Calculated properties

Compound & Space group & Case & Method & Remark & Result \\
\hline
P21/c ZrO$_{2}$ with 9.38% of the cations replaced by Pb, charge-balanced by O vacancies at 4.69% site concentration & - & zero pressure, one Zr$_{29}$Pb$_{3}$O$_{61}$ SQS & r2SCAN+rVV10 & not checked against measurements & Hill bulk modulus 131 GPa; Hill shear modulus 79 GPa \\
Si$_{3}$N$_{4}$ on the polar planes of Al$_{0.25}$Ga$_{0.75}$N & - & N atom (bonded to 1 N at 1.61 Å and 2 Si at 1.69 to 1.78 Å; 0.0 Å from the defect's centre; 3.5 Å into the amorphous Si3N4 from the interface at the metal face (0001) of Al0.25Ga0.75N) at an N dangling bond (backed by two Si) (charge +1; 3.5 Å into the amorphous Si3N4 from the interface at the metal face (0001) of Al0.25Ga0.75N) in a stack & HSE06 ΔSCF & atoms' shifts narrowly missed their lab check; one small model of the interface; includes this model's interface dipole & core-level N 1s binding-energy shift (relative to the mean line inside the Al0.25Ga0.75N without the defect) 1.59 eV \\
TiAl3 & I4/mmm & Mg on Al's site, the lowest of the inequivalent sites, rich limits set by the pure elements or spontaneous vacancies, ignoring other compounds & RPBE on r2SCAN geometries & not checked against measurements & solution energy (Ti-rich, Mg from bulk Mg) 0.44 eV; solution energy (Al-rich, Mg from bulk Mg) 0.96 eV \\
a-InGaZnO$_{4}$ (cooling rate 3 K/ps) & - & O atom (bonded to 1 In, 1 Ga and 1 Zn; 2.60 Å from the defect) at an O vacancy holding two H (charge +2; as one H on metal and a hydroxyl; the missing O was bonded to 3 Ga; nearest metals Ga at 1.6 Å, Ga at 2.1 Å, Ga at 2.7 Å, Ga at 2.9 Å and In at 3.4 Å) & r²SCAN & such values missed their lab check; a learned potential made the glass; includes a lasting rearrangement of the glass & quadrupole coupling C_Q of ¹⁷O 6.10 MHz; field-gradient asymmetry η 0.32 \\
silicon dangling bond with three silicon back bonds near the interface of Al$_{2}$O$_{3}$ on SiO$_{2}$/Si(001) & - & 0.7 Å into the Si from interface 4, the lower (001) face of Si against SiO2, Fermi level at the VBM of Si, against H2 molecules & HSE06 & one site in one model; not checked against measurements & formation energy from the H-passivated site (charge +1) 1.12 eV; formation energy from the H-passivated site (charge 0) 1.11 eV; formation energy from the H-passivated site (charge -1) 1.98 eV \\
reaction ZrCl4* + SiH3* → ZrCl3* + SiH3Cl* on Si-terminated ZrSi2(021) (axes c < a < b) & - & - & rev-vdW-DF2 & the saddle has no imaginary mode on a rigid slab & Zr-Cl distance in the transition state (breaking bond) 3.51 Å; Cl-Si distance in the transition state (forming bond) 3.12 Å; net Bader charge on the adsorbate in the transition state -1.00 e; zero-point correction to the forward barrier -0.04 eV \\
the reaction Co(cyclo[CCHCHCHCH])* → Co* + cyclo[CCHCHCHCH]* on Al/Co-terminated CoAl(110) & - & - & harmonic transition-state theory on rev-vdW-DF2 & this method missed its lab check on barriers; the program warned about an electronic state; the saddle has no imaginary mode on a rigid slab & log10 of the backward rate constant in s⁻¹ (300 °C, per site at unit coverages) 11.1 \\
the reaction Ru(acac)3* → Ru(CH3C(O)CHC(CH2)O)(acac)2* + H* on Ru(0001) & - & acac: acetylacetonate & RPBE//rev-vdW-DF2 & this method puts whole depositions too far uphill; an adsorbed state has a lower form, perhaps behind a barrier; close to its periodic image, so may depend on the cell's size & reaction energy (each species adsorbed separately) -0.43 eV \\
the gas-phase ion-pair formation e⁻ + HfClBr3 → HfClBr2⁺ + Br⁻ + e⁻ & - & - & r2SCAN-D4//ωB97X-D3(BJ) & not checked against measurements & thermochemical threshold energy at 0 K 8.88 eV \\
Al$_{2}$La & Fd$\bar{3}$m, #227 & substitutional Al on the La sublattice paired with a single La vacancy & RPBE + transition-state theory with r2SCAN vibrations & the same calculation in r2SCAN missed its lab check on diffusion in compounds & log10 of the defect's own diffusion coefficient in cm²/s at 300 °C -13.9 \\
clean W(110) surface & - & reaction Mo(NMe2)4 → C8H23MoN4* + H* (by C-H scission; Mo(NMe2)4 = tetrakis(dimethylamido)molybdenum) at a full inhibitor layer of butanethiol (bound by BuSH → C4H9* + S* + ½ H2; 2.7 per nm²), A = 1.48 nm² per cell & r2SCAN+rVV10 & - & reacting C-H distance at the transition state 1.56 Å; reacting H-W distance at the transition state 1.94 Å; reacting C-W distance at the transition state 3.10 Å \\
gaseous ScCl3(NHMe2) & - & name: trichloro(dimethylamine)scandium & ωB97X-D3(BJ) & - & Sc-Cl distance (center to ligand) 2.304 Å; Sc-N distance 2.226 Å; smallest Cl-Sc-Cl angle 117 degrees; largest Cl-Sc-Cl angle 119 degrees; smallest Cl-Sc-N angle 98 degrees; largest Cl-Sc-N angle 99 degrees \\